Within rev-vdW-DF2, an ordered monolayer of the phosphonic acid C7H9O3P (R-PO(OH)2 → RPO3H* + H*, R = benzyl, H* on a surface anion) on clean rutile TiO2 (110) surface (packing density 3.49 molecules/nm², 2 per supercell) (remark: this kind of calculation missed its lab check; sensitive to the slab's thickness; such tilts were far too large; protons moved, so the layer isn't quite the equation's product) is found to have a mean tilt of the tails from the surface normal of 48 degrees.